Computed values

LDA+U+SOC run on I₃Pu, 2D slab finished: largest spin moment on one atom = 4.599 μB, largest orbital moment on one atom, in size = 4.125 μB
HSE run on tetragonal InLu₅Ru₄ in P4/mmm, #123 finished: volume = 20 Å³/atom
r²SCAN run on BaAsO3 in Fm-3m (remark: doubtful) finished: hole mass (harmonic mean over directions) = 0.626 m_e
GGA-PBEsol run on tetragonal Cu₄Pd₅ in I4/mmm, #139, -1% biaxial strain parallel to (100) finished: density of states within about 0.2 eV of the Fermi level = 0.790 states/eV per atom, energy relative to the unstrained cell = 2.294 meV/atom, mean in-plane stress, positive in tension = -2.793 GPa